{"formula": "SnGeTeSe3", "case": "2D sheet", "xc": "MACE-MPA-0 (machine-learned potential)", "remark": "doubtful: the cell and its end members may not have kept one structure", "energy of mixing from SnGeSe4 and SnGeTe4 as such sheets [meV/atom]": -4.370}